Calculated properties

- ordered HgS$_{0.4}$Te$_{0.6}$ (I$\bar{4}$m2): DFT-r2SCAN energy of formation -0.18 eV per atom
- Ta$_{2}$Rh$_{2}$In, (001)-oriented slab, slab thickness of about 8 Å, indexed in the ordered cell, Ta atoms nearest the surface replaced with V: DFT-HSE06 calculated band gap 0.00 eV
- Ag$_{2}$HgGeS$_{3}$Te (Cm): DFT-HSE06 calculated band gap 0.83 eV
- Rb$_{2}$CaZn$_{2}$SeS$_{3}$ (Cm): DFT-HSE06 density 3.635 g/cm³, mean distance to the nearest neighbour 2.632 Å, lattice constant a 15.66 Å, lattice constant b 4.051 Å, lattice constant c 7.884 Å, β of the conventional cell 109.2 °
- V$_{2}$CrCo(1 1 0) slab (P4/mmm), 6.1 Å thick film: DFT-PBEsol density of states within about 0.2 eV of the Fermi level 1.272 states/eV per atom, spin polarisation near the Fermi level -16.73 %, largest spin moment on one atom 0.615 μB
- Pd$_{2}$Sn$_{3}$ (P6$_{3}$/mmc), In at the Pd position, 1-in-12 replacement: mBEEF density of states within about 0.4 eV of the Fermi level 0.367 states/eV per atom
- FePt$_{4}$Pd(1 1 0) slab (P4/mmm), 7.7 Å thick film: DFT-r2SCAN density of states within about 0.2 eV of the Fermi level 0.980 states/eV per atom, spin polarisation near the Fermi level -19.11 %, largest spin moment on one atom 3.436 μB
- CaCoS$_{2}$O$_{8}$ (C2/m), neutral O vacancy (site 2 of 3), supercell of 36 atoms: DFT-r2SCAN net spin moment of the cell 9 μB, largest spin moment on one atom 2.653 μB
- BeCdGe$_{2}$As$_{4}$ (I$\bar{4}$): DFT-r2SCAN bulk modulus 69 GPa
- B$_{6}$C (R$\bar{3}$m), Zn at the B position (next to 1 C), 1-in-48 replacement: AM05 (remark: doubtful: it includes the strain energy of another functional's geometry) substitution energy 3.52 eV
- SrI$_{2}$ (R$\bar{3}$m), two-dimensional structure, 1L: r2SCAN+D4 calculated band gap 4.79 eV
- AgIn$_{2}$BiTe$_{2}$ (I$\bar{4}$m2): DFT-PBEsol volume 34.6 Å³ per atom
- Mg$_{2}$Y$_{3}$Au$_{3}$Zn (Amm2): PET-OMat-S (machine-learned potential) (remark: without LO-TO splitting) top optical phonon 246 cm⁻¹
- MgYAlGe$_{2}$ (P3m1): r2SCAN+rVV10 density of states within about 0.4 eV of the Fermi level 0.130 states/eV per atom
- Nb$_{4}$MoGe$_{3}$ (C2/c): DFT-PBEsol density of states within about 0.4 eV of the Fermi level 0.577 states/eV per atom
- Y$_{2}$Ir$_{3}$GaSi$_{4}$ (C222), Pb at the Si position (site 3 of 3), 1-in-12 replacement: r2SCAN+rVV10 density of states within about 0.4 eV of the Fermi level 0.426 states/eV per atom
- Zr$_{4}$NiGe (I422): DFT-HSE06 calculated band gap 0.00 eV
- Sc2Pt4AlGe (Amm2): DFT-PBEsol volume 16.2 Å³ per atom
- Zr2Pd2Au (Cmcm), (001) surface, 7.3 Å film: DFT-PBEsol surface energy 1.59 J/m²
- B2 TiRu (Pm-3m), Rh substituting for Ru, 1 in 16: DFT-r2SCAN substitution energy -0.02 eV
- Y$_{2}$Pd$_{6}$B(0001) slab (R$\bar{3}$m), 9.3 Å thick film: PET-MAD-S 1.6 (machine-learned potential) (remark: doubtful) surface energy 1.34 J/m²
- BaBi$_{2}$O$_{6}$(10$\bar{1}$1) slab (P$\bar{3}$1m), 14.8 Å thick film: DFT-PBEsol ionization potential 6.70 eV
- BaAg$_{4}$As$_{2}$(0 0 1) slab (P4$_{2}$/mnm), 8.6 Å thick film: HISS calculated band gap 0.00 eV
- Hf9In2Ga25 (Imm2), middle pair: HSE03 (remark: doubtful: it includes the strain energy of another functional's geometry) interaction energy of the pair (negative for attraction) -0.055 eV
- K5LiSb2 (R-3m), (11-20) surface, 11.9 Å film: DFT-HSE06 electron affinity 2.24 eV
- TaIrSi(0 0 1) slab (Pnma), 10.9 Å thick film: DFT-HSE06 density of states within about 0.2 eV of the Fermi level 0.493 states/eV per atom
- Na$_{2}$YTlBr$_{6}$ (R3), neutral Br vacancy (site 1 of 2), supercell of 40 atoms: DFT-HSE06 calculated widest gap near the Fermi level 3.199 eV, calculated gap between filled and empty levels 1.079 eV, net spin moment of the cell 1 μB, largest spin moment on one atom 0.162 μB
- RbAgGaF$_{6}$(1 0 0) slab (C2), 8.6 Å thick film: DFT (LDA) (remark: doubtful: it includes the strain energy of another functional's geometry) surface energy 0.41 J/m²
- FeCo4Pt5 (Pmmm): EAM (force field) volume 12.9 Å³ per atom
- In8P3Sb5 (R3m), neutral In vacancy (site 8 of 8), 48-atom cell, from the pure elements: DFT-PBEsol (remark: doubtful: it relaxed to a cell whose proportions differ from the given one's by over 8%) defect formation energy 2.38 eV
- Ta3TiVC5 (I4mm): DFT-r2SCAN volume 10.6 Å³ per atom
- CeAl, (110)-oriented slab, approximately 9 Å thick, with Y on the outermost Ce sites: DFT-PBEsol mean distance to the nearest neighbour 2.832 Å, height between the outermost atoms 7.262 Å, distance from a replaced site to the nearest atom of the rest of the film 3.019 Å